YBiF6 (Fm-3m, #225); r2SCAN meta-GGA; m_h* (harmonic average over directions): 0.806 m_e
Na6K3As2P (Immm, #71), (010) biaxial strain, ε = -3%; HSE06 hybrid DFT; lattice parameter a: 5.017 Å; lattice parameter b: 7.494 Å; lattice constant c: 15.04 Å; density: 2.561 g/cm^3; ⟨d_NN⟩: 3.107 Å; min. K–1NN distance: 3.116 Å
VTi4ZrN6 (P3m1, #156); PET-OMAD-S (machine-learned potential); second-order elastic constant C44: 190.8 GPa; Poisson's ratio (Hill): 0.268; polycrystalline longitudinal sound velocity: 8.787 km s⁻¹; S-wave velocity of the polycrystalline material: 4.949 km s⁻¹; θ_D from the mean sound velocity: 772.9 K
A15 PtTi3; WC; mean density of states in a window of roughly ±0.2 eV centred on E_F: 1.272 states/eV per atom
Cu2SnTe3 (Imm2), at 4.5 GPa; HSE06 hybrid DFT (remark: doubtful); computed direct band gap: 0.466 eV
SiSe (P-1, #2); DFT-LDA; mean density of states in a window of roughly ±0.4 eV centred on E_F: 0.088 states/eV per atom
ZnPd3Al2 (P4/mmm, #123), fixed Mg2Pd3Zn cell; N12; mean density of states in a window of roughly ±0.2 eV centred on E_F: 0.423 states/eV per atom
GaYSc2N4 (C2/m, #12); r2SCAN+SOC; formation energy from the elements: -1.52 eV per atom
Al5P3As2 (I-4m2); DFT (PBEsol); S-wave velocity of the polycrystalline material: 3.840 km s⁻¹; θ_D from the mean sound velocity: 458.3 K
antiperovskite ZnNi3C, (001) biaxial strain, ε = -0.8%; r2SCAN meta-GGA; average volume per atom: 10.3 Å³/atom
Mg5CaAs4 (P-3m1, #164), (10-10) biaxial strain, ε = -4.5%; DFT (PBEsol) (remark: without LO-TO splitting); top zone-centre optical mode: 299 cm^-1
chalcopyrite BeSiAs2; SOGGA (remark: doubtful: it includes the strain energy of another functional's geometry); formation energy from the elements: -0.17 eV per atom